Simulation summary

Calculations on RbTlSO4 in Cmcm with DFT (r2SCAN) yield a distance to the next valence band of 0.69 eV.
Calculations on SrAg2SiSe4 in I222 with r2SCAN+rVV10 shifted to the HSE06 gap yield a refractive index at 589 nm (along a) of 2.97, a refractive index at 589 nm (along b) of 2.89 and a refractive index at 589 nm (along c) of 2.66.
With DFT (r2SCAN), we obtain for Y2Pt3ZnSn4 in P-4m2 a states at the Fermi level per eV per atom of its element (Y 4d) of 0.64, a states at the Fermi level per eV per atom of its element (Pt 5d) of 0.21, a states at the Fermi level per eV per atom of its element (Zn 3d) of 0.010, a states at the Fermi level per eV per atom of its element (Sn 5s) of 0.059 and a states at the Fermi level per eV per atom of its element (Sn 5p) of 0.31.
With DFT (r2SCAN), we obtain for YFeIrGe2 in I-4m2 a calculated band gap with spin-orbit coupling of 0.00 eV.
Calculations on Sr$_{3}$Cu$_{2}$O$_{4}$Cl$_{2}$ in I4/mmm, #139 with r2SCAN+U yield a nearest neighbours (Cu–O) of 1.97 Å, a nearest neighbours (Sr–O) of 2.59 Å and a nearest neighbours (Cu–Cl) of 2.88 Å.
Calculations on strontium nitride bromide (Sr$_{2}$NBr) in P6$_{3}$/mmc, #194 with r2SCAN+rVV10 yield a mean Bader basin volume (Sr) of 19.0 Å³, a mean Bader basin volume (N) of 22.7 Å³ and a mean Bader basin volume (Br) of 35.9 Å³.
With r2SCAN+rVV10, we obtain for Sr$_{8}$Ga$_{2}$O in C2/m, #12 a net moment of 0.01 μB per atom.
Calculations on UCl3·7H2O in P-1, no. 2 with r2SCAN+rVV10 yield a net moment of 0.12 μB per atom.
With DFT (r2SCAN), we obtain for Ca$_{3}$Pt$_{4}$Zn$_{4}$ in Immm, #71 a plasma frequency of 4.10 eV, a rms Fermi velocity of 5.69 ×10⁵ m/s, a resistivity times mean free path of 18.1 ×10⁻¹⁶ Ω m², a lowest plasma frequency of 3.64 eV, a highest plasma frequency of 4.70 eV and a resistivity times mean free path along best axis of 14.5 ×10⁻¹⁶ Ω m².
With r2SCAN+U+rVV10 shifted to the HSE06 gap, we obtain for FeRbCl4 in #62 a refractive index at long wavelengths of 1.73, an electronic permittivity of 2.98, a refractive index at 589 nm of 1.78, a birefringence at long wavelengths of 0.015, a birefringence at 589 nm of 0.016 and a Abbe number of 17.
Calculations on Ru2Re(NH3)10Cl10 in C2/m with r2SCAN+rVV10 yield a nearest neighbours (N–H) of 1.02 Å, a nearest neighbours (Ru–N) of 2.10 Å, a nearest neighbours (H–Cl) of 2.16 Å, a nearest neighbours (Ru–Cl) of 2.33 Å and a nearest neighbours (Re–Cl) of 2.35 Å.
With DFT (r2SCAN), we obtain for Sr$_{2}$Ni$_{3}$Sn$_{2}$ in Pmma, #51 an electrons per atom (filled shells, Ni 3d) of 9.0, a band centre from the Fermi level (filled shells, Ni 3d) of -1.53 eV, an electrons per atom (filled shells, Sn 5s) of 1.6, a band centre from the Fermi level (filled shells, Sn 5s) of -7.72 eV, an electrons per atom (filled shells, Sn 5p) of 3.6 and a band centre from the Fermi level (filled shells, Sn 5p) of -2.55 eV.
With DFT (r2SCAN), we obtain for Sr$_{8}$In$_{2}$Si in Immm, #71 an energy of formation of -0.28 eV per atom.
With r2SCAN+rVV10, we obtain for rocksalt lead(II) selenide an elastic constant (C11) of 139 GPa, an elastic constant (C12) of 12.4 GPa and an elastic constant (C44) of 17.9 GPa. Experiment gives it a C11 of 124 GPa (cubic), a C12 of 19.8 GPa (rock salt, 195.8 K) and a C44 of 15.53 GPa (cubic, single crystal, 298 K).
Calculations on BaCu$_{2}$Te$_{2}$ in I4/mmm, #139 with r2SCAN+rVV10 shifted to the HSE06 gap yield a calculated onset above band gap of 0.13 eV, an onset of direct absorption at 10 per μm of 2.04 eV, a direct absorption at 589 nm of 12 per μm and an efficiency of an ideal solar cell 0.5 μm thick by direct absorption of 23.0 %.
With r2SCAN+rVV10, we obtain for Ba2Zn2Sb2O in P63/mmc a gap slope with pressure of -21.9 meV/GPa, a calculated gap slope with log volume of 1.14 eV, a calculated least direct gap slope with log volume of -2.08 eV and a hydrostatic bulk modulus of 52.1 GPa.
Calculations on ordered Hf$_{2}$Te$_{2.5}$S$_{0.5}$ in C2/m, #12 with r2SCAN+rVV10 yield a mean Bader basin volume (Hf) of 14.7 Å³, a mean Bader basin volume (Te) of 35.1 Å³ and a mean Bader basin volume (S) of 21.6 Å³.
Calculations on ordered Cs$_{0.5}$Na$_{0.5}$AgCl$_{2}$ in I222, #23 with r2SCAN+rVV10 yield a nearest neighbours (Ag–Cl) of 2.41 Å, a nearest neighbours (Na–Cl) of 2.66 Å and a nearest neighbours (Cs–Cl) of 3.40 Å.
With DFT (r2SCAN), we obtain for Ta4MoFe3 in Pmmm a states at Fermi level with spin-orbit coupling of 0.65 per eV per atom.
With DFT (r2SCAN), we obtain for Mg$_{5}$In$_{6}$Bi in Immm, #71 a mean Bader basin volume (Mg) of 8.7 Å³, a mean Bader basin volume (In) of 34.7 Å³ and a mean Bader basin volume (Bi) of 36.2 Å³.
Calculations on La$_{6}$CuIn$_{5}$ in Cmmm, #65 with DFT (r2SCAN) yield a reflectance (450 nm) of 55 %, a reflectance (550 nm) of 59 %, a reflectance (633 nm) of 55 % and a reflectance (650 nm) of 56 %.
With DFT (r2SCAN), we obtain for Ba2InGa3Sn4 in P-4m2 a unscreened plasma energy of free electrons of 5.22 eV, a least unscreened plasma energy over polarisations of 1.41 eV, a lowest plasmon of 11.25 eV, a sunlight absorbed by an opaque piece of 37 %, a daylight through a 10 nm film of 16 % and a width of hyperbolic range of 0.43 eV.
Calculations on Pt$_{2}$NiIn in P4/mmm, #123 with DFT (r2SCAN) yield a unscreened plasma energy of free electrons of 4.74 eV, a least unscreened plasma energy over polarisations of 4.57 eV, a plasmonic quality −ε1/ε2 at 633 nm of 0.32, a sunlight absorbed by an opaque piece of 36 %, a daylight through a 10 nm film of 18 % and a width of hyperbolic range of 0.00 eV.
Calculations on CsCaUCl$_{6}$ in P$\bar{3}$1c, #163 with r2SCAN+U yield an electron mass (in the ab plane) of 7.8 m_e.